Within PBEsol+DMFT, Ti3AlN (space group R-3m) is found to have a largest lasting moment of a d shell in the paramagnet of 0.207 μB, a largest instantaneous moment of a d shell of 1.608 μB and a mass enhancement of the quasiparticles of 1.253.

InAl7PAs7 (space group Cm) was studied in HSE, where its computed widest gap near the Fermi level equals 2.045 eV and its computed gap between filled and empty levels equals 2.045 eV.